Calculated properties

crystal; space group; method; reflectance dip wavelength [nm]; reflectance at the dip minimum [%]
CuPd3Sr2; R-3m, No. 166; DFT-r2SCAN; 720; 48
zinc-blende indium monobismuthide; -; r2SCAN+rVV10; 480; 36
TlCdSb; Pnma, No. 62; r2SCAN+rVV10; 700; 52
IrB; P63/mmc; DFT-r2SCAN; 600; 43
Ru2TaZr; Fm-3m, No. 225; DFT-r2SCAN; 720; 45
V3Mn2Rh; P4/mmm; DFT-r2SCAN; 450; 48
InCu2Sm2; P4/mbm, No. 127; DFT-r2SCAN; 440; 45
ZnAuRhZr; I-4m2, No. 119; DFT-r2SCAN; 440; 48
Bi2O2(BO3); Cmc21; DFT-r2SCAN; 610; 10
SnGa3Ru4; P4/mmm, No. 123; DFT-r2SCAN; 700; 25
ZnRh2NiSc4; R-3m, No. 166; DFT-r2SCAN; 480; 29
AuNiSr2P2; P-6m2, No. 187; DFT-r2SCAN; 720; 33
Sn2ZnAu; R3m, No. 160; DFT-r2SCAN; 690; 71
MnP-type IrSi; Pnma; DFT-r2SCAN; 690; 35
AuLa5Te4; I4/m, No. 87; r2SCAN+rVV10; 540; 18
Hf3O; P6322, No. 182; DFT-r2SCAN; 660; 46